Relaxed structures from a DFT study of these cases:
- O on N's site with added H near the interface of pseudomorphic Al0.25Ga0.75N on GaN(0001)
- O on N's site near the interface of pseudomorphic Al0.25Ga0.75N on GaN(0001)

They can include metastable forms and reference structures, such as a clean host or a free molecule. Learned potentials proposed many of the starting structures, and made any amorphous part.

A periodic cell (Al20Ga140HN159O), relaxed in r2SCAN:
321
Lattice="12.7344 0 0 0 11.0283 0 0 0 25.7721" pbc="T T T"
N -0.001 1.844 0.705
N 3.182 1.835 0.659
N 6.366 1.844 0.709
N 9.551 1.835 0.659
N 1.593 4.601 0.702
N 4.781 4.603 0.7
N 7.951 4.603 0.7
N 11.139 4.601 0.702
N -0.001 7.364 0.654
N 3.187 7.364 0.704
N 6.366 7.357 0.666
N 9.546 7.364 0.704
N 1.593 10.117 0.714
N 4.773 10.112 0.712
N 7.959 10.112 0.712
N 11.14 10.117 0.714
Ga 1.592 0.931 1.343
Ga 4.77 0.925 1.335
Ga 7.963 0.925 1.335
Ga 11.14 0.931 1.343
Ga -0.001 3.682 1.331
Ga 3.193 3.67 1.312
Ga 6.366 3.681 1.343
Ga 9.54 3.67 1.312
Ga 1.587 6.449 1.319
Ga 4.778 6.442 1.335
Ga 7.954 6.442 1.335
Ga 11.146 6.449 1.319
Ga -0.001 9.193 1.338
Ga 6.366 9.188 1.338
Ga 3.182 9.197 1.352
Ga 9.55 9.197 1.352
N 1.583 0.938 3.304
N 4.774 0.92 3.291
N 7.958 0.92 3.291
N 11.149 0.938 3.304
N -0.001 3.695 3.278
N 3.206 3.666 3.255
N 6.366 3.679 3.294
N 9.526 3.666 3.255
N 4.773 6.441 3.293
N 7.959 6.441 3.293
N 1.59 6.454 3.265
N 11.142 6.454 3.265
N -0.001 9.2 3.293
N 3.179 9.2 3.305
N 6.366 9.191 3.294
N 9.553 9.2 3.305
Ga 3.186 1.843 3.928
Ga 6.366 1.841 3.927
Ga 9.546 1.843 3.928
Ga 1.623 4.607 3.859
Ga 4.776 4.599 3.923
Ga 7.956 4.599 3.923
Ga 11.109 4.607 3.859
Ga -0.001 7.358 3.925
Ga 3.176 7.357 3.938
Ga 6.366 7.355 3.934
Ga 9.557 7.358 3.938
Ga 1.586 10.123 3.936
Ga 4.775 10.112 3.932
Ga 7.957 10.112 3.932
Ga 11.146 10.123 3.936
Ga -0.001 1.876 3.952
N 1.691 4.599 5.773
N 11.042 4.6 5.773
N 3.19 1.833 5.886
N 6.366 1.837 5.886
N 9.543 1.833 5.886
N -0.001 1.941 5.939
N 4.788 4.6 5.881
N 7.944 4.6 5.881
N -0.001 7.367 5.875
N 3.168 7.357 5.895
N 6.366 7.354 5.889
N 9.564 7.357 5.895
N 1.583 10.139 5.895
N 4.774 10.108 5.889
N 7.958 10.108 5.889
N 11.149 10.139 5.895
Ga -0.001 3.869 6.424
Ga 4.776 0.915 6.521
Ga 7.956 0.915 6.521
Ga 1.579 0.956 6.529
Ga 11.153 0.956 6.529
Ga 3.2 3.674 6.493
Ga 6.366 3.678 6.518
Ga 9.532 3.674 6.493
Ga 1.564 6.396 6.53
Ga 4.766 6.439 6.517
Ga 7.966 6.439 6.517
Ga 11.168 6.396 6.53
Ga -0.001 9.196 6.518
Ga 3.174 9.194 6.52
Ga 6.366 9.189 6.522
Ga 9.558 9.194 6.52
H -0.001 5.203 7.367
N 1.591 0.912 8.491
N 4.773 0.922 8.48
N 7.959 0.922 8.48
N 11.141 0.911 8.491
N 3.158 3.672 8.465
N 6.366 3.674 8.48
N 9.574 3.673 8.465
N 1.619 6.441 8.508
N 4.777 6.43 8.477
N 7.955 6.43 8.477
N 11.114 6.441 8.507
N -0.001 9.184 8.481
N 3.189 9.193 8.482
N 6.366 9.19 8.481
N 9.543 9.192 8.482
O -0.001 3.554 8.77
Ga 3.182 1.835 9.119
Ga 6.366 1.837 9.116
Ga 9.55 1.835 9.119
Ga 1.618 4.618 9.146
Ga 4.769 4.595 9.109
Ga 7.963 4.595 9.109
Ga 11.114 4.617 9.146
Ga -0.001 7.343 9.113
Ga 6.366 7.349 9.111
Ga 3.201 7.36 9.127
Ga 9.532 7.359 9.127
Ga 1.597 10.092 9.119
Ga 4.779 10.113 9.117
Ga 7.954 10.112 9.117
Ga 11.136 10.091 9.119
Ga -0.001 1.712 9.204
N -0.001 1.798 11.131
N 3.181 1.833 11.073
N 6.366 1.833 11.072
N 9.552 1.833 11.073
N 1.594 4.591 11.087
N 4.769 4.591 11.068
N 7.963 4.591 11.068
N 11.139 4.591 11.087
N -0.001 7.346 11.071
N 3.189 7.347 11.084
N 6.366 7.348 11.067
N 9.544 7.347 11.084
N 1.591 10.101 11.077
N 4.778 10.109 11.075
N 7.955 10.109 11.075
N 11.141 10.1 11.077
Ga 1.606 0.9 11.74
Ga 4.775 0.917 11.714
Ga 7.957 0.917 11.714
Ga 11.126 0.9 11.74
Ga -0.001 3.661 11.704
Ga 3.187 3.667 11.722
Ga 6.366 3.673 11.697
Ga 9.546 3.667 11.722
Ga 1.591 6.436 11.719
Ga 4.779 6.428 11.715
Ga 7.954 6.428 11.715
Ga 11.141 6.436 11.719
Ga -0.001 9.182 11.716
Ga 3.187 9.185 11.708
Ga 6.366 9.184 11.712
Ga 9.545 9.185 11.708
N 6.366 3.673 13.645
N 1.627 0.929 13.69
N 4.744 0.934 13.673
N 7.988 0.934 13.673
N 11.105 0.929 13.69
N 3.183 3.636 13.677
N 9.549 3.636 13.677
N 12.733 3.67 13.651
N 1.56 6.447 13.677
N 4.807 6.446 13.674
N 7.926 6.446 13.674
N 11.172 6.448 13.676
N -0.001 9.15 13.676
N 3.184 9.187 13.653
N 6.366 9.15 13.672
N 9.548 9.186 13.653
Ga -0.001 1.832 14.294
Al 3.186 1.834 14.285
Ga 6.366 1.836 14.29
Al 9.546 1.834 14.285
Ga 1.59 4.591 14.292
Ga 4.776 4.591 14.292
Ga 7.956 4.591 14.292
Ga 11.142 4.591 14.292
Al -0.001 7.348 14.28
Ga 3.185 7.348 14.291
Al 6.366 7.349 14.278
Ga 9.548 7.348 14.291
Ga 1.592 10.101 14.298
Ga 4.775 10.106 14.291
Ga 7.957 10.106 14.291
Ga 11.14 10.1 14.298
N 3.184 1.836 16.175
N 9.548 1.836 16.175
N -0.001 1.871 16.248
N 6.366 1.872 16.245
N 1.56 4.574 16.246
N 4.806 4.575 16.246
N 7.926 4.575 16.246
N 11.172 4.575 16.246
N -0.001 7.35 16.172
N 3.183 7.385 16.246
N 6.366 7.351 16.17
N 9.549 7.385 16.246
N 4.744 10.089 16.246
N 7.989 10.09 16.246
N 1.622 10.087 16.251
N 11.111 10.087 16.251
Al -0.001 3.674 16.847
Al 6.366 3.674 16.847
Al 3.184 9.188 16.848
Al 9.548 9.188 16.848
Ga 1.597 0.92 16.852
Ga 4.769 0.92 16.852
Ga 7.963 0.92 16.852
Ga 11.135 0.92 16.852
Ga 3.183 3.668 16.852
Ga 9.549 3.668 16.852
Ga 1.585 6.434 16.851
Ga 4.781 6.435 16.85
Ga 7.951 6.435 16.85
Ga 11.147 6.435 16.851
Ga -0.001 9.18 16.854
Ga 6.366 9.181 16.851
N -0.001 3.676 18.737
N 6.366 3.675 18.736
N 3.183 9.19 18.737
N 9.549 9.19 18.737
N 1.624 0.938 18.806
N 4.742 0.937 18.806
N 7.99 0.938 18.806
N 11.108 0.938 18.806
N 3.183 3.638 18.806
N 9.549 3.638 18.806
N 1.558 6.452 18.806
N 4.808 6.452 18.805
N 7.925 6.452 18.805
N 11.175 6.452 18.806
N -0.001 9.152 18.808
N 6.366 9.152 18.805
Ga -0.001 1.844 19.411
Al 3.183 1.838 19.41
Ga 6.366 1.844 19.411
Al 9.55 1.838 19.41
Ga 1.585 4.592 19.411
Ga 4.78 4.592 19.411
Ga 7.952 4.592 19.411
Ga 11.147 4.592 19.411
Al -0.001 7.352 19.41
Ga 3.183 7.359 19.411
Al 6.366 7.353 19.409
Ga 9.55 7.359 19.411
Ga 1.597 10.106 19.411
Ga 4.769 10.105 19.412
Ga 7.963 10.105 19.412
Ga 11.135 10.105 19.411
N 3.183 1.839 21.297
N 9.549 1.839 21.297
N -0.001 7.355 21.297
N 6.366 7.355 21.295
N -0.001 1.878 21.366
N 6.366 1.877 21.366
N 1.558 4.578 21.366
N 4.807 4.578 21.366
N 7.925 4.578 21.366
N 11.174 4.578 21.366
N 3.183 7.393 21.366
N 9.55 7.393 21.366
N 1.624 10.092 21.366
N 4.742 10.091 21.367
N 7.99 10.092 21.367
N 11.108 10.092 21.366
Ga 1.597 0.924 21.971
Ga 4.768 0.924 21.972
Ga 7.964 0.924 21.972
Ga 11.135 0.924 21.971
Al -0.001 3.678 21.971
Ga 3.183 3.67 21.97
Al 6.366 3.677 21.97
Ga 9.549 3.67 21.97
Ga 1.585 6.439 21.97
Ga 4.782 6.44 21.97
Ga 7.951 6.44 21.97
Ga 11.148 6.439 21.97
Ga -0.001 9.186 21.971
Al 3.182 9.193 21.973
Ga 6.366 9.184 21.973
Al 9.55 9.193 21.973
N 1.625 0.942 23.924
N 4.74 0.941 23.926
N 7.992 0.941 23.926
N 11.107 0.942 23.924
N 3.184 3.638 23.925
N 9.548 3.638 23.925
N -0.001 3.679 23.861
N 6.366 3.678 23.859
N 1.557 6.458 23.924
N 4.81 6.458 23.923
N 7.922 6.458 23.923
N 11.175 6.459 23.924
N -0.001 9.157 23.926
N 3.182 9.196 23.863
N 6.366 9.153 23.928
N 9.55 9.196 23.863
Ga -0.001 1.845 24.527
Al 3.182 1.838 24.535
Ga 6.366 1.846 24.529
Al 9.55 1.838 24.535
Ga 1.588 4.597 24.524
Ga 4.781 4.598 24.524
Ga 7.952 4.598 24.524
Ga 11.144 4.598 24.524
Al -0.001 7.359 24.532
Ga 3.185 7.363 24.527
Al 6.366 7.356 24.54
Ga 9.548 7.363 24.527
Ga 1.595 10.112 24.533
Ga 4.771 10.11 24.532
Ga 7.962 10.11 24.532
Ga 11.137 10.112 24.533

A periodic cell (Al20Ga140HN159O, charge +2), relaxed in r2SCAN:
321
Lattice="12.7344 0 0 0 11.0283 0 0 0 25.7721" pbc="T T T"
N 3.183 1.832 0.66
N 6.367 1.84 0.708
N 9.547 1.838 0.665
N 12.731 1.834 0.708
N 1.588 4.596 0.737
N 4.782 4.591 0.701
N 7.955 4.595 0.709
N 11.136 4.59 0.705
N 0.001 7.351 0.687
N 3.18 7.353 0.732
N 6.371 7.356 0.657
N 9.543 7.358 0.703
N 1.592 10.115 0.701
N 4.779 10.111 0.702
N 7.959 10.109 0.709
N 11.132 10.111 0.704
Ga 1.596 0.925 1.321
Ga 4.775 0.921 1.321
Ga 7.961 0.92 1.325
Ga 11.129 0.922 1.321
Ga 3.199 3.66 1.302
Ga 6.37 3.673 1.335
Ga 9.542 3.667 1.323
Ga 12.717 3.666 1.316
Ga 1.586 6.438 1.331
Ga 4.796 6.429 1.302
Ga 7.951 6.436 1.321
Ga 11.127 6.43 1.302
Ga 3.186 9.209 1.314
Ga 6.368 9.185 1.323
Ga 9.545 9.191 1.335
Ga 12.729 9.204 1.302
N 1.592 0.924 3.291
N 4.78 0.921 3.285
N 7.959 0.919 3.288
N 11.131 0.922 3.29
N 3.207 3.655 3.269
N 6.369 3.675 3.295
N 9.545 3.673 3.291
N 12.708 3.658 3.285
N 4.805 6.423 3.264
N 7.955 6.431 3.286
N 11.113 6.424 3.268
N 3.188 9.222 3.272
N 6.366 9.186 3.288
N 9.547 9.189 3.296
N 12.726 9.22 3.265
N 1.588 6.435 3.393
Ga 1.596 4.504 3.822
Ga 3.271 7.402 3.829
Ga 12.646 7.404 3.833
Ga 3.194 1.822 3.921
Ga 6.37 1.838 3.92
Ga 9.541 1.838 3.922
Ga 12.724 1.817 3.911
Ga 4.785 4.592 3.914
Ga 7.955 4.596 3.919
Ga 11.125 4.594 3.907
Ga 6.381 7.355 3.924
Ga 9.531 7.355 3.919
Ga 1.591 10.116 3.913
Ga 4.79 10.121 3.92
Ga 7.955 10.111 3.92
Ga 11.127 10.12 3.919
N 1.591 4.557 5.844
Ga 1.591 6.444 5.769
N 3.221 7.374 5.825
N 12.694 7.377 5.828
N 3.183 1.838 5.882
N 6.365 1.838 5.88
N 9.548 1.838 5.883
N 12.733 1.839 5.896
N 4.77 4.597 5.877
N 7.958 4.596 5.882
N 11.142 4.598 5.892
N 6.364 7.35 5.883
N 9.55 7.35 5.882
N 1.59 10.107 5.877
N 4.772 10.108 5.88
N 7.956 10.108 5.88
N 11.143 10.11 5.882
Ga 12.723 3.674 6.427
Ga 1.599 0.916 6.513
Ga 4.78 0.916 6.517
Ga 7.953 0.916 6.517
Ga 11.129 0.915 6.513
Ga 3.199 3.669 6.512
Ga 6.367 3.672 6.515
Ga 9.537 3.67 6.513
Ga 4.781 6.427 6.519
Ga 7.956 6.432 6.518
Ga 11.133 6.437 6.514
Ga 0 9.203 6.518
Ga 3.183 9.199 6.517
Ga 6.366 9.19 6.518
Ga 9.545 9.192 6.515
H 1.591 6.433 7.707
N 1.589 0.925 8.471
N 4.774 0.918 8.472
N 7.958 0.919 8.472
N 11.14 0.931 8.47
O 0.008 3.681 8.475
N 3.167 3.669 8.469
N 6.361 3.674 8.473
N 9.561 3.673 8.47
N 4.765 6.432 8.473
N 7.959 6.429 8.472
N 11.154 6.43 8.47
N 3.179 9.185 8.474
N 6.365 9.188 8.473
N 9.551 9.191 8.473
N 12.731 9.189 8.473
N 1.578 6.426 8.715
Ga 12.731 1.749 9.147
Ga 3.194 1.824 9.126
Ga 6.367 1.834 9.12
Ga 9.538 1.834 9.124
Ga 4.78 4.596 9.126
Ga 7.949 4.596 9.12
Ga 6.371 7.353 9.118
Ga 9.535 7.359 9.121
Ga 1.592 10.101 9.128
Ga 4.782 10.112 9.121
Ga 7.953 10.11 9.12
Ga 11.132 10.109 9.122
Ga 1.656 4.564 9.205
Ga 11.068 4.636 9.15
Ga 3.24 7.386 9.181
Ga 12.677 7.393 9.184
N 3.183 1.837 11.067
N 6.365 1.835 11.069
N 9.548 1.838 11.065
N 12.732 1.843 11.064
N 1.585 4.581 11.103
N 4.766 4.596 11.072
N 7.961 4.595 11.067
N 11.147 4.594 11.066
N 6.364 7.349 11.064
N 9.551 7.346 11.068
N 3.188 7.353 11.106
N 12.723 7.359 11.104
N 1.586 10.112 11.073
N 4.774 10.109 11.07
N 7.955 10.108 11.069
N 11.144 10.114 11.069
Ga 1.599 0.919 11.729
Ga 4.777 0.916 11.723
Ga 7.955 0.916 11.721
Ga 11.129 0.918 11.727
Ga 3.196 3.662 11.745
Ga 6.366 3.673 11.71
Ga 9.54 3.668 11.726
Ga 12.724 3.669 11.736
Ga 1.587 6.442 11.745
Ga 4.785 6.43 11.739
Ga 7.954 6.433 11.721
Ga 11.133 6.438 11.744
Ga 3.185 9.2 11.729
Ga 6.366 9.186 11.721
Ga 9.546 9.19 11.71
Ga 12.73 9.202 11.742
N 6.365 3.676 13.648
N 9.55 9.189 13.648
N 1.619 0.939 13.674
N 4.742 0.936 13.673
N 7.988 0.937 13.671
N 11.111 0.938 13.672
N 3.182 3.639 13.684
N 9.55 3.641 13.671
N 12.728 3.674 13.659
N 1.558 6.449 13.684
N 4.806 6.449 13.682
N 11.169 6.447 13.683
N 7.926 6.451 13.671
N 3.18 9.193 13.661
N 6.364 9.153 13.672
N 12.732 9.157 13.684
Al 3.183 1.835 14.293
Ga 6.366 1.838 14.299
Al 9.547 1.837 14.286
Ga 12.731 1.835 14.309
Ga 1.589 4.593 14.31
Ga 4.778 4.594 14.308
Ga 7.955 4.596 14.3
Ga 11.136 4.593 14.311
Ga 3.184 7.354 14.307
Al 6.367 7.353 14.289
Ga 9.545 7.354 14.304
Al 12.73 7.353 14.294
Ga 1.59 10.111 14.31
Ga 4.776 10.11 14.304
Ga 7.957 10.108 14.298
Ga 11.137 10.109 14.305
N 3.181 1.837 16.177
N 9.549 1.838 16.172
N 6.365 1.874 16.247
N 7.926 4.577 16.247
N 6.366 7.352 16.175
N 12.732 7.352 16.179
N 7.988 10.091 16.246
N 12.732 1.873 16.253
N 1.558 4.576 16.254
N 4.804 4.576 16.253
N 11.171 4.577 16.254
N 3.181 7.388 16.253
N 9.548 7.388 16.25
N 1.62 10.092 16.255
N 4.743 10.091 16.251
N 11.109 10.092 16.251
Ga 1.596 0.923 16.865
Ga 4.768 0.922 16.86
Ga 7.963 0.922 16.856
Ga 11.132 0.923 16.861
Ga 3.182 3.668 16.863
Al 6.365 3.675 16.855
Ga 9.547 3.668 16.861
Al 12.732 3.676 16.859
Ga 1.583 6.437 16.863
Ga 4.78 6.437 16.861
Ga 7.95 6.436 16.86
Ga 11.146 6.437 16.863
Al 3.182 9.19 16.857
Ga 6.366 9.183 16.859
Al 9.547 9.19 16.855
Ga 12.731 9.183 16.863
N 6.364 3.676 18.742
N 12.732 3.676 18.746
N 3.181 9.19 18.744
N 9.549 9.19 18.742
N 1.622 0.938 18.815
N 4.74 0.938 18.811
N 7.99 0.938 18.808
N 11.107 0.938 18.812
N 3.181 3.638 18.814
N 9.549 3.638 18.811
N 1.556 6.452 18.814
N 4.806 6.452 18.813
N 7.924 6.452 18.811
N 11.174 6.452 18.814
N 6.365 9.152 18.811
N 12.732 9.152 18.814
Al 3.182 1.838 19.416
Ga 6.366 1.844 19.414
Al 9.548 1.838 19.413
Ga 12.731 1.845 19.418
Ga 1.584 4.592 19.419
Ga 4.779 4.592 19.417
Ga 7.951 4.591 19.414
Ga 11.146 4.592 19.418
Ga 3.181 7.359 19.418
Al 6.365 7.352 19.414
Ga 9.548 7.359 19.416
Al 12.732 7.352 19.417
Ga 1.595 10.105 19.418
Ga 4.768 10.106 19.415
Ga 7.962 10.107 19.413
Ga 11.134 10.105 19.416
N 3.182 1.84 21.304
N 9.548 1.838 21.301
N -0.001 7.351 21.307
N 6.364 7.352 21.302
N 6.366 1.876 21.37
N 12.732 1.877 21.374
N 1.557 4.577 21.377
N 4.805 4.577 21.375
N 7.924 4.576 21.37
N 11.173 4.577 21.376
N 3.18 7.389 21.376
N 9.549 7.39 21.373
N 1.622 10.089 21.376
N 4.74 10.09 21.372
N 7.99 10.091 21.369
N 11.108 10.09 21.373
Ga 1.596 0.923 21.968
Ga 4.768 0.923 21.968
Ga 7.963 0.923 21.969
Ga 11.133 0.923 21.969
Ga 3.18 3.669 21.973
Al 6.366 3.675 21.969
Ga 9.547 3.668 21.969
Al 12.733 3.677 21.975
Ga 1.583 6.437 21.976
Ga 4.779 6.438 21.972
Ga 7.95 6.436 21.968
Ga 11.147 6.438 21.973
Al 3.182 9.189 21.974
Ga 6.366 9.184 21.967
Al 9.547 9.191 21.97
Ga 12.731 9.182 21.973
N 1.624 0.94 23.927
N 4.74 0.94 23.927
N 7.992 0.939 23.929
N 11.104 0.94 23.928
N 3.179 3.637 23.937
N 9.547 3.635 23.928
N 0 3.677 23.874
N 6.367 3.675 23.864
N 1.555 6.453 23.942
N 4.806 6.455 23.935
N 7.922 6.452 23.926
N 11.176 6.455 23.936
N 12.731 9.148 23.936
N 3.183 9.188 23.872
N 6.367 9.151 23.926
N 9.546 9.191 23.864
Al 3.183 1.835 24.528
Ga 6.367 1.842 24.521
Al 9.547 1.838 24.532
Ga 12.731 1.838 24.518
Ga 1.586 4.594 24.53
Ga 4.781 4.591 24.515
Ga 7.953 4.593 24.521
Ga 11.139 4.591 24.516
Ga 3.181 7.356 24.528
Al 6.368 7.355 24.527
Ga 9.544 7.359 24.517
Al 12.732 7.352 24.539
Ga 1.593 10.11 24.514
Ga 4.775 10.109 24.516
Ga 7.96 10.109 24.522
Ga 11.132 10.109 24.517

A periodic cell (Al20Ga140HN159O, charge +2), relaxed in r2SCAN:
321
Lattice="12.7344 0 0 0 11.0283 0 0 0 25.7721" pbc="T T T"
N 3.184 1.837 0.671
N 6.369 1.841 0.709
N 9.549 1.839 0.667
N 12.733 1.843 0.722
N 1.59 4.596 0.736
N 4.779 4.595 0.715
N 7.958 4.596 0.711
N 11.145 4.594 0.721
N 3.184 7.357 0.716
N 6.367 7.353 0.664
N 9.549 7.356 0.711
N 12.732 7.355 0.672
N 1.593 10.11 0.711
N 4.775 10.108 0.709
N 7.96 10.109 0.709
N 11.138 10.11 0.711
Ga 1.596 0.92 1.321
Ga 4.777 0.919 1.319
Ga 7.963 0.92 1.323
Ga 11.131 0.921 1.323
Ga 3.195 3.666 1.313
Ga 6.372 3.674 1.333
Ga 9.546 3.669 1.323
Ga 12.727 3.674 1.334
Ga 1.587 6.45 1.314
Ga 4.784 6.439 1.321
Ga 7.953 6.437 1.323
Ga 11.141 6.44 1.322
Ga 3.185 9.197 1.333
Ga 6.369 9.185 1.323
Ga 9.547 9.191 1.335
Ga 12.731 9.192 1.321
N 1.592 0.918 3.291
N 4.779 0.918 3.284
N 7.96 0.92 3.288
N 11.138 0.923 3.291
N 0.004 3.68 3.339
N 3.192 3.67 3.31
N 6.371 3.674 3.293
N 9.55 3.674 3.291
N 1.589 6.445 3.312
N 4.779 6.436 3.288
N 7.955 6.434 3.288
N 11.139 6.437 3.291
N 3.183 9.196 3.294
N 6.368 9.187 3.286
N 9.548 9.191 3.295
N 12.731 9.195 3.286
Ga 1.609 4.606 3.788
Ga 3.19 1.815 3.907
Ga 6.371 1.835 3.916
Ga 9.544 1.837 3.921
Ga 12.732 1.816 3.909
Ga 4.796 4.604 3.907
Ga 7.959 4.599 3.914
Ga 11.121 4.608 3.909
Ga 3.201 7.366 3.908
Ga 6.371 7.356 3.922
Ga 9.54 7.357 3.918
Ga 12.714 7.368 3.909
Ga 1.59 10.105 3.916
Ga 4.783 10.108 3.912
Ga 7.955 10.11 3.918
Ga 11.134 10.11 3.913
N 3.193 1.796 5.869
N 6.367 1.838 5.879
N 9.544 1.84 5.882
N 12.726 1.815 5.891
N 4.795 4.6 5.871
N 7.958 4.6 5.877
N 11.117 4.604 5.891
N 6.363 7.348 5.881
N 3.195 7.367 5.872
N 9.543 7.352 5.88
N 12.7 7.381 5.87
N 1.587 10.108 5.881
N 4.784 10.101 5.874
N 7.954 10.108 5.879
N 11.128 10.113 5.877
N 1.568 4.585 6.015
Ga 12.636 3.623 6.425
Ga 1.595 0.905 6.519
Ga 4.801 0.891 6.519
Ga 7.954 0.912 6.517
Ga 11.113 0.904 6.515
Ga 3.325 3.576 6.497
Ga 6.39 3.67 6.516
Ga 9.521 3.67 6.516
Ga 4.78 6.437 6.524
Ga 7.953 6.435 6.518
Ga 11.123 6.449 6.52
Ga 1.573 6.603 6.498
Ga 3.195 9.213 6.516
Ga 6.371 9.183 6.518
Ga 9.538 9.189 6.516
Ga 12.714 9.222 6.519
H 1.726 4.663 7.025
N 1.587 0.931 8.47
N 4.771 0.918 8.47
N 7.956 0.917 8.471
N 11.138 0.929 8.47
N 3.166 3.672 8.452
N 6.362 3.672 8.471
N 9.554 3.67 8.47
O 12.728 3.675 8.466
N 1.577 6.424 8.453
N 4.767 6.43 8.472
N 7.957 6.43 8.472
N 11.148 6.428 8.471
N 3.177 9.192 8.471
N 6.363 9.188 8.471
N 9.549 9.191 8.472
N 12.73 9.194 8.471
Ga 3.189 1.826 9.127
Ga 6.366 1.831 9.121
Ga 9.536 1.832 9.125
Ga 12.728 1.754 9.146
Ga 4.785 4.599 9.122
Ga 7.947 4.598 9.122
Ga 11.063 4.636 9.146
Ga 3.191 7.36 9.122
Ga 6.366 7.354 9.118
Ga 9.537 7.359 9.121
Ga 12.723 7.364 9.128
Ga 1.59 10.102 9.123
Ga 4.779 10.107 9.122
Ga 7.951 10.108 9.12
Ga 11.133 10.103 9.123
Ga 1.659 4.637 9.191
N 3.18 1.839 11.064
N 6.364 1.835 11.068
N 9.547 1.838 11.065
N 12.731 1.844 11.061
N 1.586 4.594 11.08
N 4.766 4.595 11.065
N 7.96 4.595 11.067
N 11.144 4.593 11.061
N 3.176 7.347 11.065
N 6.363 7.35 11.062
N 9.55 7.348 11.067
N 12.732 7.353 11.064
N 1.585 10.114 11.067
N 4.774 10.109 11.068
N 7.954 10.109 11.068
N 11.142 10.113 11.068
Ga 1.597 0.918 11.726
Ga 4.775 0.916 11.722
Ga 7.954 0.916 11.721
Ga 11.129 0.917 11.725
Ga 3.194 3.665 11.735
Ga 6.365 3.673 11.709
Ga 9.54 3.669 11.725
Ga 12.724 3.673 11.724
Ga 4.775 6.435 11.72
Ga 7.953 6.435 11.72
Ga 11.14 6.442 11.726
Ga 1.586 6.45 11.735
Ga 3.182 9.192 11.709
Ga 6.364 9.187 11.719
Ga 9.545 9.191 11.709
Ga 12.73 9.194 11.723
N 6.363 3.676 13.645
N 12.731 3.676 13.648
N 3.179 9.19 13.645
N 9.549 9.19 13.646
N 1.618 0.938 13.67
N 4.74 0.937 13.67
N 7.987 0.937 13.67
N 11.111 0.938 13.669
N 3.179 3.641 13.674
N 9.55 3.641 13.669
N 11.171 6.449 13.669
N 1.557 6.45 13.674
N 4.802 6.451 13.668
N 7.925 6.451 13.668
N 6.364 9.154 13.669
N 12.731 9.154 13.67
Al 3.182 1.836 14.287
Ga 6.364 1.838 14.297
Al 9.547 1.838 14.284
Ga 12.731 1.837 14.303
Ga 1.589 4.595 14.304
Ga 4.775 4.597 14.3
Ga 7.954 4.596 14.297
Ga 11.138 4.596 14.303
Ga 3.183 7.354 14.301
Al 6.364 7.353 14.282
Ga 9.546 7.353 14.298
Al 12.73 7.353 14.287
Ga 1.589 10.108 14.299
Ga 4.773 10.108 14.297
Ga 7.956 10.109 14.297
Ga 11.138 10.108 14.299
N 3.181 1.838 16.172
N 9.549 1.839 16.171
N 6.364 1.874 16.245
N 12.732 1.875 16.248
N 1.558 4.577 16.248
N 4.803 4.577 16.247
N 7.926 4.577 16.245
N 11.172 4.577 16.247
N 3.181 7.388 16.247
N 6.364 7.352 16.17
N 9.549 7.388 16.245
N 12.732 7.352 16.172
N 1.62 10.092 16.246
N 4.741 10.091 16.245
N 7.987 10.091 16.245
N 11.11 10.092 16.246
Ga 1.596 0.923 16.859
Ga 4.767 0.922 16.857
Ga 7.963 0.923 16.855
Ga 11.133 0.923 16.858
Ga 3.182 3.669 16.859
Al 6.365 3.676 16.852
Ga 9.548 3.669 16.858
Al 12.732 3.676 16.855
Ga 1.583 6.438 16.859
Ga 4.78 6.437 16.858
Ga 7.95 6.437 16.856
Ga 11.146 6.438 16.859
Al 3.181 9.191 16.853
Ga 6.365 9.183 16.855
Al 9.548 9.191 16.851
Ga 12.732 9.184 16.858
N 6.365 3.677 18.74
N 12.732 3.677 18.743
N 3.181 9.19 18.741
N 9.549 9.191 18.739
N 1.623 0.939 18.811
N 4.74 0.939 18.809
N 7.99 0.939 18.808
N 11.108 0.939 18.81
N 3.181 3.639 18.811
N 9.549 3.639 18.809
N 1.557 6.452 18.811
N 4.806 6.452 18.81
N 7.924 6.452 18.808
N 11.174 6.452 18.81
N 6.365 9.152 18.808
N 12.732 9.152 18.81
Al 3.182 1.839 19.415
Ga 6.365 1.845 19.414
Al 9.549 1.839 19.413
Ga 12.732 1.845 19.417
Ga 1.584 4.592 19.417
Ga 4.779 4.592 19.415
Ga 7.951 4.592 19.414
Ga 11.146 4.592 19.416
Ga 3.182 7.359 19.416
Al 6.365 7.353 19.412
Ga 9.549 7.359 19.414
Al 12.732 7.353 19.415
Ga 1.596 10.106 19.416
Ga 4.768 10.106 19.414
Ga 7.963 10.106 19.413
Ga 11.134 10.106 19.415
N 3.182 1.84 21.305
N 9.55 1.839 21.302
N -0.001 7.352 21.305
N 6.365 7.352 21.301
N 6.366 1.877 21.371
N 12.733 1.878 21.375
N 1.558 4.577 21.376
N 4.806 4.577 21.374
N 7.925 4.576 21.372
N 11.175 4.577 21.375
N 3.181 7.39 21.374
N 9.55 7.39 21.372
N 1.623 10.092 21.374
N 4.741 10.091 21.371
N 7.99 10.091 21.37
N 11.108 10.091 21.372
Ga 1.596 0.924 21.972
Ga 4.768 0.923 21.97
Ga 7.964 0.923 21.969
Ga 11.135 0.923 21.971
Ga 3.182 3.67 21.974
Al 6.366 3.676 21.972
Ga 9.549 3.669 21.971
Al 12.733 3.677 21.976
Ga 1.584 6.437 21.974
Ga 4.781 6.438 21.971
Ga 7.951 6.437 21.969
Ga 11.147 6.438 21.972
Al 3.182 9.191 21.972
Ga 6.366 9.184 21.969
Al 9.549 9.191 21.971
Ga 12.732 9.184 21.971
N 1.625 0.941 23.935
N 4.739 0.94 23.931
N 7.993 0.94 23.929
N 11.108 0.941 23.933
N 3.181 3.638 23.939
N 9.551 3.637 23.933
N 0 3.678 23.876
N 6.366 3.677 23.868
N 1.556 6.453 23.939
N 4.809 6.454 23.933
N 7.923 6.454 23.93
N 11.176 6.453 23.935
N 3.182 9.191 23.869
N 6.366 9.151 23.929
N 9.549 9.191 23.867
N 12.733 9.151 23.933
Al 3.184 1.837 24.534
Ga 6.368 1.842 24.521
Al 9.549 1.839 24.534
Ga 12.732 1.842 24.526
Ga 1.588 4.594 24.53
Ga 4.78 4.595 24.523
Ga 7.955 4.595 24.522
Ga 11.144 4.594 24.526
Ga 3.184 7.358 24.523
Al 6.367 7.354 24.532
Ga 9.548 7.358 24.522
Al 12.732 7.354 24.535
Ga 1.594 10.107 24.522
Ga 4.773 10.107 24.521
Ga 7.961 10.108 24.522
Ga 11.136 10.108 24.522
